Simulation summary

Task: estimate the PBEsol ΔSCF on HSE06 geometries result for a Si atom (bonded to 2 O at 1.63 to 1.77 Å and 2 C at 1.86 to 1.88 Å; 3.2 Å from the defect's centre; 0.7 Å into the 4H-SiC from the interface) at a Si vacancy (charge +1; spin moment 1 μB; 0.7 Å into the 4H-SiC from the interface) in a stack of SiO2/4H-SiC(11-20) (remark: atoms' shifts narrowly missed their lab check; one small model of the interface; includes a wider rearrangement of the stack; atoms move off their sites; the frozen core made Si's shifts 12% too large in test molecules).
Answer: initial-state component of the Si 2p binding-energy shift, referenced to the average peak position inside pristine 4H-SiC 1.64 eV and final-state contribution to the Si 2p core-level shift relative to the mean line inside defect-free 4H-SiC 0.39 eV

Q: What does PBEsol ΔSCF on HSE06 geometries give for a Si atom (bonded to 1 H at 1.48 Å, 2 Si at 2.32 to 2.33 Å and 1 Ge at 2.38 Å; bonded to the added H; 1.6 Å into the Si0.75Ge0.25 from the Si0.75Ge0.25/SiO2 interface at the channel's upper face) at a Si vacancy with added 2 H (charge -1; spin moment 1 μB; 2.5 Å into the Si0.75Ge0.25 from the Si0.75Ge0.25/SiO2 interface at the channel's upper face) in a stack of HfO2 with an interfacial layer of SiO2 on Si0.75Ge0.25(001) strained to match silicon (remark: atoms' shifts narrowly missed their lab check; one small model of the interface; the alloy is an ordered stand-in; the frozen core made Si's shifts 12% too large in test molecules)?
A: The Si 2p initial-state shift with respect to the average binding energy in the interior of the Si0.75Ge0.25 without the defect is -0.65 eV and the core-hole relaxation part of the Si 2p chemical shift with respect to the mean line inside the defect-free Si0.75Ge0.25 is 0.26 eV.